Computed values

According to r2SCAN+rVV10, Ag2CdGeTe3Se (space group P1) has a shear modulus of 13 GPa and a Young's modulus of 36 GPa.
At the HSE06 with spin-orbit coupling where it matters, over all directions level, thortveitite-type Cd2As2O7 (space group C2/m) shows a mean electron mass of 0.32 m_e.
According to DFT-r2SCAN, triclinic BaBi3Fe3TiO12 (space group #1) has a density of 7.16 g/cm³ and a cohesive energy of 5.03 eV/atom.
At the DFT-HSE06 level, hexagonal CsTaS3 (space group #186) shows a calculated least direct gap of 1.18 eV and a calculated band gap with spin-orbit coupling of 1.18 eV.
At the r2SCAN+rVV10 level, monoclinic CuMnGaS3 (space group #8) shows a calculated band gap of 1.2 eV.
At the DFT-r2SCAN level, Ca2AlTiSi2O9F (space group P1) shows a shear modulus of 75 GPa and a Young's modulus of 189 GPa.
At the DFT-r2SCAN level, tetragonal Ba2YNiPO3 (space group #129) shows an energy of formation of -2.5 eV/atom.
According to DFT-r2SCAN, rhombohedral Ni3AlO6 (space group #146) has a density of 5.61 g/cm³, a cohesive energy of 5.05 eV/atom and a states at Fermi level of 0.39 per eV per atom.
According to DFT-r2SCAN, hexagonal Hf4Al3(21-30) surface (space group #191) has a surface energy of 2.2 J/m2.
According to DFT-r2SCAN, monoclinic CdZn2Te3 (space group #9) has a shear modulus of 21 GPa and a Young's modulus of 54 GPa.
At the DFT-HSE06 level, orthorhombic BaMg2O3 (space group #36) shows a complexity factor of the electrons in HSE06 of 1, an electron mass in HSE06, in the lightest direction of 0.37 mₑ, an electron mass in HSE06, in the heaviest direction of 0.41 mₑ, a least vertical distance from the electrons' band to the next, near its edge, in HSE06 of 0.47 eV, an assured complexity factor of the electrons in HSE06 of 1 and an assured density-of-states mass of the electrons in HSE06 of 0.38 mₑ.
At the DFT-r2SCAN level, a neutral Ti vacancy (V_Ti) in monoclinic BaTi2O5 (barium dititanate) (space group #5) shows a change of the net moment by a vacancy of 0.00 μB.
According to DFT-r2SCAN, orthorhombic Ba3Sm2WO9 (space group #71) (remark: 4f levels left out) has a calculated band gap of 1.9 eV.
According to r2SCAN+rVV10, monoclinic LiInTeSe (space group #9) has a volume of 29 Å³/atom.
According to DFT-r2SCAN, ZrTi2Co3 (space group P4/mmm) has an energy of the cheapest swap of two unlike atoms of 0.21 eV.
At the DFT-HSE06 level, rhombohedral Dy6MoO12 (space group #148) (remark: 4f levels left out) shows a calculated band gap of 3.5 eV.
According to r2SCAN+rVV10, monoclinic ThSe3 (thorium triselenide) (space group #11) has a net moment of 0.0 μB/atom.
At the DFT-r2SCAN level, a neutral S vacancy (V_S) in hexagonal Nb3S4 (space group #176) shows a change of the net moment by a vacancy of 0.00 μB.
At the DFT-r2SCAN level, orthorhombic CaPdIn2 (space group #63) shows a shear modulus of 29 GPa and a Young's modulus of 76 GPa.
According to r2SCAN+rVV10, hexagonal NaNi2In9 (space group #191) has an elongation of the equilibrium shape of 1, a flatness of the equilibrium shape of 1.094, a share of the equilibrium shape on its main form of face of 43 %, a mean surface energy of the equilibrium shape of 0.70 J/m², a formation energy of a 5 nm particle of -0.017 eV per atom and a sphericity of the equilibrium shape of 0.96.
According to DFT-r2SCAN, triclinic FeGa8Si7O28 (space group #1) (remark: the magnetic order is undecided) has a net moment of 0.1 μB/atom.
At the r2SCAN+rVV10 level, PbGe2I6 (space group R-3m) shows a net moment of 0.0 μB/atom.
According to r2SCAN+rVV10, TiTaN2 (space group P4/mmm) has a density of 10.62 g/cm³, an energy above competing phases of 149 meV/atom, a cohesive energy of 7.29 eV/atom and a states at Fermi level of 0.41 per eV per atom.
At the DFT-r2SCAN level, monoclinic LaCuS2 (space group #14) shows an energy of formation of -1.7 eV/atom.